TaRh2Zn (I4/mmm), (100) surface, 4.1 Å film by HSE06 => work function Φ 4.59 eV
Ti3AuH3 (Pm-3n), neutral Au vacancy, 28-atom cell by r2SCAN => electronic DOS in a window of about ±0.4 eV centered on the Fermi energy 0.649 states/eV per atom
delafossite AgInO2 (R-3m), Sb substituting for Ag, 1 in 7 by MS0 (remark: doubtful: it includes the strain energy of another functional's geometry) => substitution energy 0.46 eV
VIr3 (Pm-3m) by r²SCAN+rVV10 => electronic DOS in a window of about ±0.4 eV centered on the Fermi energy 0.576 states/eV per atom
RhPtGe2 (100) surface (Pmn2_1), slab thickness = 9.1 Å by PBEsol => electronic DOS in a window of about ±0.2 eV centered on the Fermi energy 0.503 states/eV per atom
ordered BeSe0.25Te0.75 (P-4m2) by HSE06 => calculated largest energy gap near the Fermi level 2.656 eV, calculated electronic gap between occupied and empty levels 2.656 eV
NiV2Se6 (C2/m), sheet, 1 layer by HSE06+D3(BJ) (remark: doubtful: it includes the strain energy of another functional's geometry) => E_f -0.45 eV/atom
Fe3Al (P4/mmm), Fe-site Cu (CuFe) (next to 4 Al and 10 Fe), 1 out of 24 by PBEsol => substitution energy 0.08 eV
NiSi (001) surface (Pmmn), slab thickness = 9.4 Å by r²SCAN+rVV10 => electronic DOS in a window of about ±0.2 eV centered on the Fermi energy 0.397 states/eV per atom
ordered CuIn0.5Al0.5SSe (100) surface (C2), slab thickness = 11.0 Å by LDA => EA 3.96 eV
BaAu3In3 (Pmmn) by r2SCAN => E_f -0.58 eV/atom
TaW3 (Immm) by HSE06 => calculated band gap E_g 0.00 eV
BaCuAlSi2 (100) surface (I-4m2), slab thickness = 8.7 Å by HSE06 => calculated band gap E_g 0.00 eV
Pb7S2Se3Te2 (P-1), Se-site Bi (BiSe) (site 1 of 2), 1 out of 6 by N12 => calculated largest energy gap near the Fermi level 0.436 eV, calculated electronic gap between occupied and empty levels 0.000 eV
RhPd7 (Fm-3m), neutral B in an interstitial position (B(i)), supercell of 32 atoms, under rhodium-rich conditions by LAK (remark: doubtful: it includes the strain energy of another functional's geometry) => defect formation energy -0.36 eV
Ru3Co5 (Pmm2) by r2SCAN => electronic DOS in a window of about ±0.4 eV centered on the Fermi energy 1.042 states/eV per atom, degree of spin polarisation around E_F -26.80 %, largest local magnetic moment (spin contribution) 1.941 Bohr magnetons